* freestanding (010)-oriented monoclinic HfO2 (P21/c) thin film with a thickness of 5 cation layers, bare surfaces: one-shot HSE06 on r2SCAN+rVV10 orbitals and geometries (remark: not checked against measurements; it may have no barrier to the lower form; only metastable; the k-mesh can miss a band edge) electron affinity from the bulk band edge for the surface with the higher vacuum level 3.25 eV, Eea relative to the bulk conduction-band edge (face with the lower vacuum energy) 3.18 eV